| formula | space group | system | functional | remark | result |
|---|---|---|---|---|---|
| Hf2Ti2NbC2N3 | Imm2 | - | DFT (PBE) | doubtful: it includes the strain energy of another functional's geometry | energy of mixing from Hf2Ti2NbN5 and Hf2Ti2NbC5 in the Imm2 structure -56.72 meV/atom |
| Hg4ZnSe5 (mercury zinc selenide) | R3m | - | RPBE | - | theoretical band gap 0.00 eV |
| ScInN2 (scandium indium nitride) | P4/mmm | (110) slab, 11.4 Å film | DFT (PBE) | doubtful: the gap is so narrow that the bands may be crossed or inverted | theoretical smallest direct gap 0.589 eV |
| MnNiTi2O6 | R3 | Ga substituting for Ti (site 1 of 2), 1 in 8 | DFT (PBEsol) | not the ground state | net spin moment of the cell 26.92 μB; largest spin moment on one atom 4.186 μB |
| W3S5Se | Cm | Ta substituting for W (next to 5 S and 1 Se), 1 in 9 | DFT (r2SCAN) | doubtful: it includes the strain energy of another functional's geometry | substitution energy -0.87 eV |
| FeSi-type RuSi | P2_13 | (001) slab, 9.5 Å film | DFT-LDA | - | work function 4.90 eV |
| Ti3CrN4 | C2/m | (010) surface, 7.4 Å film | DFT (r2SCAN) | doubtful: it includes the strain energy of another functional's geometry | surface energy 2.78 J/m² |
| Rb4SeS | P4/mmm | - | DFT (PBE) | - | mean electronic relative permittivity 3.264; long-wavelength refractive index (mean over directions) 1.807 |
| MgZnTi2O6 (magnesium zinc titanium oxide) | R3 | - | DFT (PBE) | - | volume 10.6 Å³ per atom |
| CsKCl2 (cesium potassium chloride) | P4/mmm | - | PET-MAD-S 1.6 (machine-learned potential) | - | shear modulus (Hill average) 8.83 GPa; Young's modulus (Hill average) 22.86 GPa; Poisson's ratio (Hill average) 0.294; longitudinal speed of sound in a polycrystal 3.091 km/s; transverse speed of sound in a polycrystal 1.670 km/s; elastic Debye temperature 175.1 K |
| Ge | P6_3/mmc | substitutional magnesium (Mg_Ge) (site 1 of 2), 1 in 36 | DFT-LDA | - | density of states within about 0.4 eV of the Fermi level 0.433 states/eV per atom |
| W3Ge2Si4 | Fmm2 | (010) slab, 6.9 Å film | DFT-LDA | - | work function 4.58 eV |